{"formula": "mercury(II) sulfate (HgSO4)", "sg": "Pmn21, orthorhombic", "case": "sheet, 2-layer-thick film", "xc": "DFT (LDA)", "EA [eV]": 5.76}
{"formula": "AlBN2", "sg": "R3m, rhombohedral", "case": "(11-20)-oriented surface, 4.3 Å thin film", "xc": "rSCAN", "EA [eV]": 3.46}
{"formula": "Ga5P2As3", "sg": "R3m", "case": "(11-20) surface, 4.0 Å film", "xc": "DFT (PBE)", "EA [eV]": 3.69}
{"formula": "In2GaAl2P5", "sg": "R3m, rhombohedral", "case": "(11-20)-oriented surface, 8.0 Å thin film", "xc": "DFT (PBE)", "EA [eV]": 4.02}
{"formula": "CsPbBr3", "sg": "Pnma", "case": "(010) surface, 9.0 Å film", "xc": "revPBE", "EA [eV]": 2.58}
{"formula": "GaAl2PAs2", "sg": "P3m1, trigonal", "case": "(11-20)-oriented surface, 7.9 Å thin film", "xc": "SCAN", "EA [eV]": 4.22}
{"formula": "Mg3ZnO4", "sg": "C2/m, monoclinic", "case": "(0 1 0)-oriented surface, 7.6 Å thin film", "xc": "hybrid DFT (HSE06)", "EA [eV]": 2.92}
{"formula": "Ga4AlAs5", "sg": "I-4, tetragonal", "case": "(1 0 0)-oriented surface, 18.0 Å thin film", "xc": "DFT (PBE)", "EA [eV]": 4.00}
{"formula": "InGaAlAs3", "sg": "Imm2, orthorhombic", "case": "(0 1 0)-oriented surface, 4.2 Å thin film", "xc": "HSE06@PBE", "EA [eV]": 3.60}
{"formula": "β-disodium disulfide", "case": "(11-20)-oriented surface, 8.9 Å thin film", "xc": "hybrid DFT (HSE06)", "EA [eV]": 2.04}
{"formula": "HfZrS2Se2", "sg": "Cm", "case": "sheet, 1 layer", "xc": "PBE+D3(BJ)", "EA [eV]": 5.11}
{"formula": "SnGeSeTe", "sg": "R3m, rhombohedral", "case": "(11-20)-oriented surface, 8.3 Å thin film", "xc": "DFT (PBEsol)", "EA [eV]": 4.11}
{"formula": "12R-plumbous iodide", "case": "sheet, 3-layer-thick film", "xc": "DFT (LDA)", "EA [eV]": 4.21}
{"formula": "RbScO2", "sg": "R-3m, rhombohedral", "case": "(11-20)-oriented surface, 8.0 Å thin film", "xc": "DFT (LDA)", "EA [eV]": 1.36}
{"formula": "GeSi5", "sg": "P3m1, trigonal", "case": "(11-20)-oriented surface, 7.7-Å-thick slab passivated with hydrogen", "xc": "SCAN", "EA [eV]": 3.43}
{"formula": "WMoTe2Se2", "case": "sheet", "xc": "DFT (PBEsol)", "EA [eV]": 3.64}